Computed values

TaRh₂Ga [I4/mmm] / HSE06 / elastic modulus C33: 416.4 GPa / elastic modulus C44: 98.32 GPa / VRH Poisson's ratio: 0.322 / v_L (polycrystal): 5.428 km s⁻¹ / speed of sound (shear waves, polycrystal): 2.784 km s⁻¹ / Debye temperature derived from elastic moduli: 380.1 K
MnZn3Te4 [P-42m], +0.8% biaxial strain in the (110) plane / HSE06 / ε_⊥ (normal to the (110) plane): -0.605 %
Rb₂LiTlCl₆ [Fm-3m], at the lattice parameters of Cs₂LiTlCl₆ / LDA (VWN) / calculated smallest direct gap: 1.439 eV
chalcopyrite LiAlTe₂ / LDA / calculated band gap: 2.3 eV
Nb2Mo4IrGa [Pm] / PBEsol / Debye temperature derived from elastic moduli: 389.7 K
Ni3Sn [P63/mmc], +0.8% biaxial strain in the (10-10) plane / r2SCAN / lowest q = 0 optical phonon frequency ν_opt (minus sign if imaginary): 101.7 1/cm
SiSe₂ [I-42d], pressurized to 1.5 GPa / r2SCAN / lowest q = 0 optical phonon frequency ν_opt (minus sign if imaginary): 77.47 1/cm / average lattice thermal conductivity at room temperature: 6.907 W/m·K / 300 K lattice thermal conductivity (LTC) transverse to the c axis: 6.186 W/m·K / κ_ph ∥ c at room temperature: 8.348 W/m·K / orientation-averaged phonon thermal conductivity at room temperature for isotopically pure material: 7.251 W/m·K
ilmenite CdSnO₃, under biaxial strain of +1.2% in the (10-10) plane / LDA / strain energy E_s: 2.448 meV per atom / average of the two in-plane principal stresses (tension taken as positive): 2.552 GPa